Simulation summary

According to rev-vdW-DF2, H2O on the (110) surface of molybdenum precovered with 12.5 CO species per nm² (periodic surface cell of 1.12 square nanometres) has a net Bader charge of the adsorbate of 0.07 e, a ΔΦ_ads of 0.02 eV and a highest harmonic wavenumber of the adsorbate of 3242 cm-1.